First-principles data

Sc<sub>2</sub>Ni<sub>3</sub>Zn(10-10) slab (P6<sub>3</sub>/mmc), 4.3 Å thick | hybrid DFT (HSE06) | density of states within about 0.2 eV of the Fermi level: 0.442 states/eV per atom
ordered AlAs<sub>0.375</sub>Sb<sub>0.625</sub> (Pm), neutral aluminum vacancy (site 4 of 6), 64-atom supercell, elemental reference states | WC (remark: doubtful: it includes the strain energy of another functional's geometry) | formation energy: 2.80 eV
Pt<sub>9</sub>InSn<sub>2</sub> (P4/mmm) | hybrid DFT (HSE06) | density of states within about 0.4 eV of the Fermi level: 0.379 states/eV per atom
orthorhombic Cu2GeSe3 (Imm2) | vdW-DF2 | density of states within about 0.4 eV of the Fermi level: 0.207 states/eV per atom
SrFe<sub>2</sub>O<sub>6</sub> (P-31m) | SevenNet-l3i5 (machine-learned potential) (remark: not the ground state) | elastic constant C44: 34.27 GPa | highest zone-centre vibration of the computed cell: 564.2 cm⁻¹ | Poisson's ratio (Hill average): 0.322 | longitudinal speed of sound in a polycrystal: 5.491 km/s | transverse speed of sound in a polycrystal: 2.811 km/s | elastic Debye temperature: 398.6 K
K<sub>2</sub>PbSnAs<sub>2</sub>(11-20) slab (P3m1), 10.5 Å thick | HISS+SOC | ionization energy: 3.82 eV
Hf3S2SeTe3 (P31m), neutral Se-on-Te antisite, 27-atom cell | HSE06+D3(BJ) | calculated widest gap near the Fermi level: 0.456 eV | calculated gap between filled and empty levels: 0.456 eV
PdTe2 (P-3m1), Ca substituting for Pd, 1 in 9 | hybrid DFT (HSE06) | density of states within about 0.4 eV of the Fermi level: 0.369 states/eV per atom
MoCuAl<sub>2</sub> (P4/mmm) | DFT (PBEsol) | density of states within about 0.4 eV of the Fermi level: 0.580 states/eV per atom | largest spin moment on one atom: 0.000 μB
Cu<sub>2</sub>In (Fd-3m), neutral boron interstitial defect, In-rich case, periodic cell with 24 atoms | DFT (PBEsol) | formation energy: 2.53 eV
IrZnGa<sub>4</sub> (I4/mcm), neutral zinc vacancy, simulation box of 24 atoms | hybrid DFT (HSE06) | density of states within about 0.4 eV of the Fermi level: 0.324 states/eV per atom
ZrMo<sub>3</sub>S<sub>8</sub> (P-6m2) | GFN1-xTB (tight binding) | density of states within about 0.4 eV of the Fermi level: 0.085 states/eV per atom